DFT results

According to vdW-DF-C09, tetragonal Co-Ni compound Co4Ni(110) surface [I4/m, tetragonal] (slab thickness = 7.7 Å) has a density of states within about 0.2 eV of the Fermi level of 1.177 states/eV per atom, a spin polarisation near the Fermi level of -67.54 % and a largest spin moment on one atom of 1.925 μB. At the DFT (r2SCAN) level, the (10-10) surface of Nb4W3Mo2 [P-3m1] (15.6 Å film) shows a density of states within about 0.2 eV of the Fermi level of 0.736 states/eV per atom. At the r2SCAN+SOC level, orthorhombic Sr-In-Bi compound SrIn2Bi [Pmmn, orthorhombic] shows a density of states within about 0.2 eV of the Fermi level of 0.364 states/eV per atom. According to DFT (LDA), a (11-20) film of RbTeF6 (about 8 Å thick (on the ordered crystal's own axes), with Br for the outermost F) has a density of states within about 0.2 eV of the Fermi level of 0.175 states/eV per atom. At the DFT (PBEsol) level, the (010) surface of monoclinic TaV2N (tantalum vanadium nitride) [C2/m, monoclinic] (slab thickness = 4.4 Å) shows a density of states within about 0.2 eV of the Fermi level of 1.080 states/eV per atom. According to DFT (PBEsol), cubic Y-Sc-Ag-Zn compound YScAgZn(110) surface [F-43m, cubic] (slab thickness = 7.3 Å) has a density of states within about 0.2 eV of the Fermi level of 1.137 states/eV per atom. At the DFT (LDA) level, a 2D sheet of rhombohedral Ag2MoBr6 (silver molybdenum bromide) [R-3, rhombohedral] (2-layer-thick film) shows a density of states within about 0.2 eV of the Fermi level of 0.562 states/eV per atom, a spin polarisation near the Fermi level of 99.49 % and a largest spin moment on one atom of 1.683 μB. At the DFT (r2SCAN) level, a (101)-oriented film of Nb-Co compound Nb2Co (thickness ≈ 10 Å, Ni substituted for the outermost Co) shows a density of states within about 0.2 eV of the Fermi level of 1.120 states/eV per atom. According to DFT (LDA), tetragonal Fe-Pt compound FePt2(001) surface [I4_1/amd, tetragonal] (slab thickness = 5.7 Å) has a density of states within about 0.2 eV of the Fermi level of 1.113 states/eV per atom and a largest spin moment on one atom of 3.258 μB. At the DFT (r2SCAN) level, a (100)-oriented film of CaRuP (calcium ruthenium phosphide) (thickness ≈ 12 Å, indices referred to the ordered cell, La substituted for the outermost Ca) shows a density of states within about 0.2 eV of the Fermi level of 0.506 states/eV per atom. According to rev-vdW-DF2, a 2D sheet of monoclinic HfZrTaS6 (hafnium zirconium tantalum sulfide) [Cm, monoclinic] (layer number N = 1) has a density of states within about 0.2 eV of the Fermi level of 0.329 states/eV per atom. According to hybrid DFT (HSE06), tetragonal Ru-Co-Al compound RuCo2Al3(110) surface [P4/mmm, tetragonal] (slab thickness = 6.1 Å) (remark: doubtful: the cells may be in different spin or electronic states, so their differences needn't come from the stated change) has a density of states within about 0.2 eV of the Fermi level of 0.318 states/eV per atom.